First-principles data

Crystal	Symmetry	Theory	Volume [Å³/atom]
TaIrSi$_2$	Pmn2$_1$	PBE	14.5
ScIn$_2$Al$_3$Mg$_3$O$_{12}$	Cm	PBEsol	11.1